Simulation summary

HSE06+D3(BJ) gives monoclinic C2H6Hg [P21/c, no. 14] a CBM effective mass of 0.83 m_0.
rVV10 gives C18H10Cl2O2Se2 [P-1] (at 4 GPa) a CBM effective mass of 3.36 m_0.
BLYP+D3(BJ) predicts that orthorhombic CdZnTe2 [Pna21, no. 33] (uniaxial [001] strain of -3.6%, laterally clamped) has a CBM effective mass of 0.08 m_0.
r²SCAN gives wolframite-type MgWO4 [P2/c, no. 13] ((001) in-plane biaxial strain of +1%) a CBM effective mass of 2.14 m_0.
GGA-PBEsol gives Ag2SiS3 [P21/c] (+3% uniaxial strain along [010], other dimensions held) a CBM effective mass of 0.23 m_0.
r²SCAN gives tetragonal Pb2LiCuS2F2 [P-4m2, no. 115] ((001) in-plane biaxial strain of -3.6%) a CBM effective mass of 0.32 m_0.
GGA-PBEsol gives cubic Cs2NaCoC6N6 [Fm-3m, no. 225] ((001) in-plane biaxial strain of +2.4%) (remark: doubtful) a CBM effective mass of 6.15 m_0.
r²SCAN gives orthorhombic HfSi2O6 [C222, no. 21] (5 GPa) a CBM effective mass of 0.56 m_0.
r²SCAN+D3(BJ) gives β-V2O5 [P21/m, no. 11] ((001) in-plane biaxial strain of +1%) (remark: doubtful) a CBM effective mass of 1.14 m_0.
HISS predicts that rhombohedral PbZrN2 [R-3m, no. 166] has a CBM effective mass of 2.11 m_0.
GGA-PBEsol predicts that chalcopyrite CuBSe2 (3 GPa) has a CBM effective mass of 0.41 m_0.
DFT-LDA gives monoclinic C6H9InF3NO [P21/c, no. 14] (remark: doubtful) a CBM effective mass of 6.43 m_0.
rVV10 predicts that monoclinic C6H18Cl4P2Si [P21/c, no. 14] (remark: doubtful) has a CBM effective mass of 2.52 m_0.
r²SCAN predicts that monoclinic Cs2CaZn2S4 [C2/m, no. 12] (+2% strain applied along the [010] axis) (remark: doubtful) has a CBM effective mass of 0.33 m_0.
DFT-LDA gives hexagonal AsF3 [P63/mmc, no. 194] a CBM effective mass of 2.39 m_0.
r²SCAN+rVV10 gives monoclinic SrGe2I6 [C2/m, no. 12] (ε_biax = +2% in the (001) plane, all other strains zero) a CBM effective mass of 0.52 m_0.